- Te8TiZr3 in #166, free-standing 2D crystal, 2-layer: HSE06+D3(BJ) calculated band-gap energy 0.00 eV
- Ti2VCN2 in I4/mmm: DFT (LDA) calculated band-gap energy 0.00 eV
- CuPt3 in #123: DFT-HSE06 calculated band-gap energy 0.00 eV
- KS2Tm in #166: SCAN+rVV10 calculated band-gap energy 0.38 eV
- FePdAl2 in P4/mmm, (110) surface, 6.2 Å film: BEEF-vdW calculated band-gap energy 0.00 eV
- CuInSc in #194: DFT-r2SCAN calculated band-gap energy 0.00 eV
- Ge3LaRu in #107: r²SCAN+SOC calculated band-gap energy 0.00 eV
- PRbZn in #194, (11-20) slab, film thickness 10.1 Å: DFT (LDA) calculated band-gap energy 0.90 eV
- LiCl in P42/mnm, (100) surface, 13.1 Å film: DFT-HSE06 calculated band-gap energy 7.13 eV [observed: bulk LiCl (NaCl structure, Fm-3m): band gap 9.5 eV (approximate value)]
- Ag2CaGa2 in #129: DFT-r2SCAN calculated band-gap energy 0.00 eV
- AlCo2NiPt2 in #12, (010) slab, film thickness 7.4 Å: DFT-r2SCAN calculated band-gap energy 0.00 eV
- Ba6NiSr8 in #148, (0001) slab, film thickness 13.9 Å: DFT-HSE06 calculated band-gap energy 0.00 eV
- AlFeIrNb in #216, (110) slab, film thickness 4.3 Å: r²SCAN+rVV10 calculated band-gap energy 0.00 eV
- Ti4Nb3Pt2, (10-10) film, about 8 Å thick (on the ordered crystal's own axes), with Pd for the outermost Pt: DFT-PBEsol calculated band-gap energy 0.00 eV
- Ag8Cu in #12: WC calculated band-gap energy 0.00 eV
- Ca2Rh in #225, (111) slab, film thickness 3.9 Å: DFT-HSE06 calculated band-gap energy 0.00 eV
- FeNi2Pt in #119: DFT-HSE06 calculated band-gap energy 0.00 eV
- Pb2HgSnTe4 in P2/m: DFT (LDA) (remark: doubtful: the cells may differ in a second way, such as a distortion that only some of them made, so their differences needn't come from the stated change) calculated band-gap energy 0.00 eV
- Ca6GaAl in I4/mmm, (100) surface, 10.5 Å film: DFT-PBEsol calculated band-gap energy 0.00 eV
- In3Pd2Sr2 in #12, (001) slab, film thickness 20.9 Å: DFT-PBEsol calculated band-gap energy 0.00 eV
- ScOCl (scandium oxychloride) in #59, free-standing 2D crystal, 1 monolayer: HISS calculated band-gap energy 6.90 eV
- FrHPo in #38, (010) slab, film thickness 12.5 Å: mBEEF calculated band-gap energy 0.00 eV
- Pt4SeS5Te2 in P1: optB88-vdW calculated band-gap energy 0.00 eV
- BiHfSbZr, (11-20) slab, thickness: approx. 10 Å: DFT-HSE06 calculated band-gap energy 0.00 eV